Within rev-vdW-DF2//r2SCAN+rVV10, the reaction Ru(EtCp)2 → Ru(EtCp)* + EtCp* (Ru(EtCp)2 = bis(ethylcyclopentadienyl)ruthenium) on bare Mo(110) (1.12 nm² cell) (remark: r2SCAN+rVV10 missed its lab check on barriers; a higher saddle may lie on the way; crowded by its periodic images) is found to have an E<sub>TS</sub> relative to the separated reactants of -2.16 eV. The recoil ejection of N from the surface of bare TiN(100) (kick along the outward normal to the N atom, which has 5 N-Ti bonds to the surface and is outermost, 0.71 nm² cell at 0 K, one trajectory after a recoil of 9.635 eV) was studied in r2SCAN molecular dynamics, where its local moment μ_N (within atomic spheres, t = 62.61 fs) equals 1.78 Bohr magnetons. The reaction O-[C3H9Si]* + Hf(NMe2)4 → O-Hf(NMe2)3* + [C3H9Si]NMe2 (Hf(NMe2)4 = tetrakis(dimethylamido)hafnium) at a full inhibitor layer of (dimethylamino)trimethylsilane (bound by SiMe3(NMe2) + H* → SiC3H9* + C2H7N; 2.5 per nm²) on disordered RuO<sub>2</sub> on Ru(0001) with an OH density of 3.8 nm⁻² (ruthenium native-oxide model) (slab cell with a surface area of 1.57 nm²) was studied in rev-vdW-DF2//r2SCAN+rVV10 (remark: not checked against measurements; a structure isn't fully relaxed; from a constrained structure, not a true saddle; its electronic state is in doubt; one patch of a glass that a learned potential made; the true top may be higher), where its E<sub>TS</sub> relative to the separated reactants equals 1.87 eV and its activation energy from the adsorbed state equals 2.48 eV. Within LC-ωPBE-D3(BJ)/SMD//B3LYP-D4 with no outer waters, the aqueous conversion of [Hg(NH3)(OH)(H2O)2]⁺ (distorted seesaw, singlet) to [Hg(NH3)(OH)(H2O)]⁺ (T-shaped, singlet) (atom balance closed with H2O(liq)) (remark: not checked against measurements) is found to have a standard-state Gibbs free energy change (25 °C) of -6.8 kJ mol⁻¹. Within B2GP-PLYP-D3(BJ)//ωB97X-D3(BJ), the gas-phase ion-pair formation e⁻ + Si(O)Me2 → SiMe2⁺ + O⁻ + e⁻ (remark: not checked against measurements) is found to have an E<sub>th</sub> (thermochemical, 0 K) of 12.87 eV. Si(100)-(2×1) with one NH<sub>2</sub> and one H on each dimer (NH<sub>2</sub> all on the same side of the row) and adsorbed CF<sub>4</sub> (undissociated, 0.85 molecules/nm²) was studied in r2SCAN+rVV10, where its shortest nonbonded distance from F of the adsorbed species to H of the substrate surface equals 2.56 Å and its largest change in carbon-fluorine bond length on adsorption equals -0.003 Å. tetragonal (P42/nmc) ZrO2 with Sr on 6.25% of the cation sites and compensating vacancies on 3.12% of the O sites, with the dopants filling adjacent cation planes in turn, normal to the polar phase's c axis (stress-free, Zr30Sr2O62 cell) was studied in DFT-LDA (remark: the same calculation in r2SCAN+rVV10 missed its lab check; the tetragonal cell is distorted, and is tetragonal only on average), where its energy relative to the polar orthorhombic Pca2_1 phase equals -25.4 meV per formula unit. Off-center Cl on Au's site in AuAl [P21/m] (the 2e Au site whose nearest neighbor is Al at 2.59 Å, cell with β = 92°) was studied in RPBE (remark: not checked against measurements), where its defect formation energy relative to the lowest-energy Cl site at the Au-rich limit where a native defect becomes spontaneous equals 0.15 eV, its defect formation energy relative to the lowest-energy Cl site at the Al-rich limit where a native defect becomes spontaneous equals 0.15 eV and its E<sub>f</sub> − E<sub>f</sub>,min for Cl sites at mid-range chemical potentials equals 0.15 eV. Within hybrid DFT (HSE06), an adatom of Se on free-standing monolayer WSe2 (2H) under 4% biaxial tension (remark: not checked against measurements) is found to have an E<sub>f</sub>(q = 0), referenced to bulk Se of 1.37 eV, an E<sub>f</sub> (q = 0, W-rich) of 2.27 eV and an E<sub>f</sub> (q = 0, Se-rich) of 1.37 eV. Within LAK on r2SCAN geometries, a Ga atom (bonded to 5 O; 2.94 Å from the defect) at interstitial H (charge -1; as a hydroxyl; nearest metals In at 2.7 Å, In at 2.8 Å, In at 2.9 Å, Ga at 2.9 Å and Ga at 2.9 Å) in amorphous 2:1:1 indium-gallium-zinc oxide (remark: such values missed their lab check; a learned potential made the glass; metals trap two of the electrons, and in HSE06 such forms are almost never as stable as charge +1; includes a lasting rearrangement of the glass) is found to have a C_Q (e²qQ/h) of ⁷¹Ga of 11.8 MHz. the reaction cyclo[CH(SiH)CHCHCHCH]* → cyclo[CH(Si)CHCHCHCH]* + H* on Si-terminated NiSi<sub>2</sub>(111) was studied in optB88-vdW//rev-vdW-DF2 (remark: not checked against measurements), where its reaction energy with each species adsorbed separately equals 0.11 eV. NiCo2S4 [Fd-3m] (r2SCAN structure) was studied in r2SCAN + Boltzmann transport with a constant relaxation time (remark: this method missed its lab check on Hall coefficients for a constant mean free path), where its low-field ordinary Hall constant at 295 K (positive if hole-like) equals -0.812 ×10⁻¹⁰ m³/C. An In atom (bonded to 5 O at 2.12 to 2.36 Å) in amorphous 4:2:3 indium-gallium-zinc oxide (quenched, defect-free, sample ID 5) was studied in DFT (r2SCAN) (remark: such values missed their lab check, which had only other elements; a learned potential made the glass), where its C_Q (e²qQ/h) of ¹¹⁵In equals 268 MHz and its quadrupole asymmetry parameter η equals 0.55. the aqueous cleavage of the Si-Cl bond of Si(OSiH3)3-Cl (a cluster model of SiO2 with leftover Cl) by HF2⁻ (3 further explicit waters, etchant at 1 mol/L, associative path) was studied in ωB97M-V/C-PCM//B3LYP-D4 (remark: this method missed its lab check), where its largest free energy barrier at 25 °C measured from the reactants or any preceding minimum equals 43.3 kJ mol⁻¹ and its log10 k (Eyring, per bond, k in s⁻¹, 25 °C, 1 M etchant) equals 5.2. The twin lamella with a thickness of 3d (d = interplanar spacing) on (111) in cubic indium phosphide [F-43m] (two interfaces together, periodic repeat of 51 Å) was studied in HSE06 on r2SCAN geometries (remark: not checked against measurements; a shift away from the gap comes only from the repetition), where its calculated bandgap narrowing equals -0.006 eV, its valence band maximum relative to that of the perfect crystal equals 0.007 eV and its ΔE<sub>c</sub> relative to the perfect crystal (positive = higher in energy) equals 0.013 eV. Within r2SCAN with HSE06 band edges, the point defect Ba<sub>Hf</sub> in baddeleyite-type hafnium oxide (optimal growth conditions for doping, Ba at -5.74 eV and Hf at -9.21 eV on a chemical-potential scale where the pure elements are 0) (remark: not converged with the cell's size; an unsure finite-size correction; not checked against measurements) is found to have a ΔE<sub>f</sub>(q = +4) with the Fermi energy at the VBM of 4.80 eV. Within rev-vdW-DF2, the NO adsorbate on an ε-TaN(10-11) slab with N termination is found to have a smallest bond length between N of the adsorbate and Ta of the surface of 2.01 Å, a smallest bond length between O of the adsorbate and Ta of the surface of 2.12 Å and a length of the N–O bond in the adsorbed state of 1.49 Å. [MoF<sub>5</sub>(H<sub>2</sub>O)](aq) (octahedral structure, 2S + 1 = 2) was studied in ωB97M-V/SMD//B3LYP-D4 with 12 explicit outer waters, where its sum of IAO charges on the outer-shell water molecules equals 0.32 e. the decomposition SiCl<sub>3</sub>N(CH<sub>3</sub>)<sub>2</sub>* → SiCl<sub>2</sub>N(CH<sub>3</sub>)<sub>2</sub>* + Cl* over Si-terminated IrSi(011), indexed with b < a < c was studied in r2SCAN+rVV10//rev-vdW-DF2 (remark: not checked against measurements), where its reaction energy with each species adsorbed separately equals -2.12 eV. Within hybrid DFT (HSE06), interstitial oxygen in amorphous indium gallium zinc oxide (In:Ga:Zn = 1:1:4) (at a site where it rests at charge 0 as a peroxide ion, with O bonded to Zn at 2.09 Å, Zn at 2.48 Å, In at 2.58 Å, and O bonded to Zn at 2.07 Å, In at 2.20 Å, In at 2.23 Å) (remark: a learned potential made the glass; not checked against measurements, and a related check on crystals missed; one site in one model) is found to have a (2-/0) thermodynamic transition level above the valence band edge of 1.41 eV. rocksalt-structured GaN with substitutional Yb at a cation fraction of 16.7% (fully relaxed, single Ga<sub>40</sub>Yb<sub>8</sub>N<sub>48</sub> SQS) was studied in r2SCAN+rVV10, where its effective coordination number (ECN) of Ga equals 5.6, its average bond length of Ga equals 2.119 Å, its effective coordination number (ECN) of Yb equals 5.9, its average bond length of Yb equals 2.275 Å, its effective coordination number (ECN) of N equals 5.6 and its average bond length of N equals 2.139 Å. Within r2SCAN-D4/SMD//B3LYP-D4 with no outer waters, the aqueous conversion of [Ga(CH3N5)(OH)2(H2O)3]⁺ (octahedral, singlet, ligand bound by 1 ring N, protonated at ring N) to [Ga(CH3N5)(OH)2(H2O)2]⁺ (trigonal bipyramidal, singlet, ligand bound by 1 ring N, protonated at ring N) (balanced by liquid water; ligand, in any protonation state: 5-aminotetrazolate) (remark: not checked against measurements) is found to have a standard-state Gibbs free energy change (25 °C) of -8.0 kJ mol⁻¹. the aqueous cleavage of the Si-Sb bond of SiH2(OH)-SbH2 (a cluster model of antimony-doped silicon) by HF2⁻ (3 further explicit waters, etchant at 1 mol/L, associative path) was studied in LC-ωPBE-D3(BJ)/SMD//B3LYP-D4 (remark: this method missed its lab check; the vibrations don't confirm a saddle), where its G<sub>rel</sub> of the 1st TS (forming Si–F bond, 25 °C, zero at separated reactants) equals 49.5 kJ mol⁻¹. La2Ir7 [R-3m] (r2SCAN structure) was studied in r2SCAN + Boltzmann transport with a constant mean free path (remark: this method missed its lab check), where its effective carrier density derived from the magnitude of the averaged Hall coefficient at 295 K equals 2.86 ×10²² cm⁻³ and its Hall mobility per nm of mean free path at 295 K equals 1.37 cm² V⁻¹ s⁻¹.